According to r2SCAN, the (100) face of Ga2BAsSb2 in Imm2 (7.9 Å film) has a computed E_gap of 0.24 eV.
According to MACE-MPA-0 (machine-learned potential), Co-site Ni in SrCo2As2 in I4/mmm (1 in 10) has a ΔE_sub of -0.05 eV.